When a surface Ga atom (bonded to H and 3 O; 1.9 Å below the adsorbate-free surface's top heavy atom) beside reacted trisilylamine (split into H8NSi3 (on O and Zn) and H (on Ga)) on pristine am-InGaZnO4 surface (adsorbed at a surface density of 0.86 × 10¹⁴ per cm²) is calculated with PBEsol ΔSCF on r2SCAN+rVV10 geometries (remark: its lab check passed, but had no case like this; one small patch, and a learned potential made the glass; other products may be lower), the E_B(Ga 2p3/2) − E_B(substrate Ga 2p3/2) is 0.00 eV.